DFT results

According to r2SCAN, CaMgAu6 in Pmm2 has a C44 of 31.8 GPa, a C55 of 21.4 GPa and a C66 of 23.0 GPa.
At the r2SCAN level, Sc2FeGe2 in C2/m shows a C11 of 177 GPa, a C12 of 67.0 GPa, a C13 of 48.1 GPa, a C22 of 190 GPa, a C23 of 64.6 GPa and a C33 of 197 GPa.
At the r2SCAN level, TaPdB in Cmcm shows a C44 of 161 GPa, a C55 of 213 GPa and a C66 of 173 GPa.
At the r2SCAN+rVV10 level, Bi3GeS6 in Cmc2_1 shows a C11 of 75.6 GPa, a C12 of 44.8 GPa, a C13 of 49.0 GPa, a C22 of 74.6 GPa, a C23 of 36.8 GPa and a C33 of 68.9 GPa.
At the r2SCAN+rVV10 level, La3HfSb5 in P6_3/mcm shows a C11 of 118 GPa, a C12 of 45.7 GPa, a C13 of 36.4 GPa, a C33 of 122 GPa and a C44 of 36.6 GPa.
According to r2SCAN, Sr2PtGa3 in Pmm2 has a C11 of 50.5 GPa, a C12 of 33.6 GPa, a C13 of 47.0 GPa, a C22 of 115 GPa, a C23 of 40.8 GPa and a C33 of 105 GPa.
According to r2SCAN+rVV10, K6InTe4Cl in P6_3mc has a C11 of 36.8 GPa, a C12 of 12.7 GPa, a C13 of 10.2 GPa, a C33 of 17.9 GPa and a C44 of 10.1 GPa.
At the r2SCAN level, CsK2Sc(PO4)2 in P-3m1 shows a C11 of 168 GPa, a C12 of 48.5 GPa, a C13 of 44.2 GPa, a C33 of 70.7 GPa, a C44 of 36.8 GPa and a C14 of -9.9 GPa.
According to r2SCAN, BaCuAl3 in I4mm has a C11 of 117 GPa, a C12 of 15.1 GPa, a C13 of 44.8 GPa, a C33 of 78.7 GPa, a C44 of 54.4 GPa and a C66 of 32.5 GPa.
According to r2SCAN+rVV10, Nd3Au3Sb4 in I-43d has a C11 of 144 GPa, a C12 of 58.6 GPa and a C44 of 46.9 GPa.
At the r2SCAN level, La3Ir2Sn4 in C2/m shows a C11 of 102 GPa, a C12 of 74.9 GPa, a C13 of 36.5 GPa, a C22 of 145 GPa, a C23 of 44.5 GPa and a C33 of 161 GPa.
At the r2SCAN level, CaY3Al2 in Pmma shows a C44 of 28.6 GPa, a C55 of 39.6 GPa and a C66 of 39.9 GPa.
At the r2SCAN level, Y6CrGe2S14 in P1 shows a C45 of 1.0 GPa, a C46 of 3.4 GPa and a C56 of 0.0 GPa.
According to r2SCAN, Sc3PdPt2Ga3 in P-62m has a C11 of 213 GPa, a C12 of 97.6 GPa, a C13 of 113 GPa, a C33 of 131 GPa and a C44 of 61.3 GPa.
According to r2SCAN, Sc3Al5O12 in Ia-3d has a C11 of 330 GPa, a C12 of 126 GPa and a C44 of 119 GPa.
At the r2SCAN level, Rh17S15 in Pm-3m shows a C11 of 291 GPa, a C12 of 115 GPa and a C44 of 71.1 GPa.
According to r2SCAN+rVV10, C8H8Cl2N4 in P-1 has a C44 of 7.5 GPa, a C55 of 6.1 GPa, a C66 of 5.8 GPa, a C14 of 1.0 GPa, a C15 of -1.6 GPa and a C16 of -1.1 GPa.
At the r2SCAN+U level, BaGdCo2O5 in P4/mmm shows a C11 of 253 GPa, a C12 of 163 GPa, a C13 of 68.2 GPa, a C33 of 200 GPa, a C44 of 53.2 GPa and a C66 of 118 GPa.
At the r2SCAN level, Ti2MnGa in P4/mmm shows a C11 of 279 GPa, a C12 of 94.7 GPa, a C13 of 123 GPa, a C33 of 216 GPa, a C44 of 92.0 GPa and a C66 of 101 GPa.
At the r2SCAN+rVV10 level, Ni2IrTe6 in P-31m shows a C11 of 140 GPa, a C12 of 55.8 GPa, a C13 of 27.1 GPa, a C33 of 50.3 GPa, a C44 of 15.6 GPa and a C15 of 5.0 GPa.
According to r2SCAN, HgZnS2 in Pmc21 has a C11 of 94.7 GPa, a C12 of 52.9 GPa, a C13 of 43.3 GPa, a C22 of 100 GPa, a C23 of 47.9 GPa and a C33 of 122 GPa.
At the r2SCAN level, kyanite (Al2SiO5) in P-1 shows a C44 of 129 GPa, a C55 of 173 GPa, a C66 of 99.0 GPa, a C14 of 12.7 GPa, a C15 of -23.4 GPa and a C16 of -8.5 GPa.
According to r2SCAN, KZr(HPO4)(PO4) in P2/c has a C46 of -10.5 GPa.
At the r2SCAN level, Ir2In2Ga in Immm shows a C44 of 43.6 GPa, a C55 of 62.7 GPa and a C66 of 81.9 GPa.